| formula | case | theory | remark | ¹⁴N isotropic hyperfine coupling constant [MHz] | nitrogen-14 anisotropic hyperfine parameter (A∥ − a)/2 [MHz] |
|---|---|---|---|---|---|
| beta-trisilicon tetranitride | O–C defect pair (O_i–C_N), charge +2, spin 1/2, on the N site with 3 Si at a mean 1.73 Å, about C1 symmetry, nucleus: N with 1 C at 1.46 Å and 3 Si at 1.92 to 1.94 Å, 1.46 Å from the atom with the most spin | r2SCAN on HSE06 geometries | in a test radical the isotropic part was over 25% off the all-electron value | 0.53 | 2.09 |